Crystal; Space group; Theory; Result
Na3Ca2TaSe6; C2/m, no. 12; r2SCAN+rVV10; "mean net atomic charge of Na from Bader analysis 0.86 e; mean net atomic charge of Ca from Bader analysis 1.47 e; mean net atomic charge of Ta from Bader analysis 2.07 e; mean net atomic charge of Se from Bader analysis -1.26 e"
CsLiUTe3; Cmcm, no. 63; r2SCAN+rVV10; "mean net atomic charge of Cs from Bader analysis 0.78 e; mean net atomic charge of Li from Bader analysis 0.87 e; mean net atomic charge of U from Bader analysis 1.78 e; mean net atomic charge of Te from Bader analysis -1.14 e"
Ca3LaRh; C2/m, no. 12; r²SCAN; "mean net atomic charge of Ca from Bader analysis 0.96 e; mean net atomic charge of La from Bader analysis 0.00 e; mean net atomic charge of Rh from Bader analysis -2.89 e"
LiSn2SeS3; R-3m; r²SCAN; "mean net atomic charge of Li from Bader analysis 0.89 e; mean net atomic charge of Sn from Bader analysis 1.48 e; mean net atomic charge of Se from Bader analysis -0.83 e; mean net atomic charge of S from Bader analysis -1.01 e"